With transition-state theory on optB88-vdW//r²SCAN+rVV10 (no better than guessing on published processes), we obtain for the initial uptake of (1-ethyl-1,4-cyclohexadiene)(ethylbenzene)ruthenium after the inhibitor trimethoxy(propyl)silane (100 Pa; a full layer wherever it stays) on bare TiN(100) substrate compared with an amorphous Si₃N₄ substrate exposing 4.3 NH₂ and 4.3 NH sites per nm² (P_prec = 10 Pa) (remark: r2SCAN+rVV10 missed its lab check on sticking probabilities; first steps on ideal surfaces, not a film's selectivity; one patch of a glass that a learned potential made; the limits are for a further step that takes 1 s or no time; the slab has a lower form; this approach missed its lab check on selectivity) a lower limit of log10 of the uptake rate on TiN(100) over that on Si₃N₄ at 150 °C of -12.7, a lower limit of log10 of the uptake rate on TiN(100) over that on Si₃N₄ at 250 °C of 5.0, a lower limit of log10 of the uptake rate on TiN(100) over that on Si₃N₄ at 350 °C of 4.4, an upper bound on log10(r_TiN(100)/r_Si₃N₄) at 150 °C of -6.1, an upper bound on log10(r_TiN(100)/r_Si₃N₄) at 250 °C of 8.8 and an upper bound on log10(r_TiN(100)/r_Si₃N₄) at 350 °C of 6.5.